Q: What does SCAN+rVV10 give for tetragonal FeIn5Yb (P4/mmm, no. 123) (remark: not the ground state; 4f levels left out)?
A: The calculated band gap is 0.00 eV.

Task: estimate the LAK result for orthorhombic Al2GeLa2 (Cmcm, no. 63).
Answer: calculated band gap 0.00 eV